According to vdW-DF-cx, matlockite-type BaFCl in P4/nmm (+3.6% shear strain between [001] and [110]) (remark: doubtful: differences from other cells or methods may come from unequal k-meshes, smearings or other settings) has a lowest zone-centre optic mode frequency (negative when imaginary) of 82.08 cm-1.
According to PET-OMat-S (machine-learned potential), Co<sub>2</sub>RuFeZr<sub>2</sub>Sc<sub>2</sub> in I4mm (biaxial ε<sub>∥</sub> = +2.4%, (001) plane) has a strain energy per atom of 15.94 meV/atom and a mean in-plane stress (negative in compression) of 6.463 GPa.
At the DFT-HSE06 level, Ta2CrFe in Fm-3m, No. 225 (under biaxial strain of +3% in the (001) plane, other dimensions fixed) shows a calculated energy gap of 0.0 eV.
At the PBEsol+DMFT level, CoPdNi4 in P3m1 shows a calculated energy gap of 0.0 eV.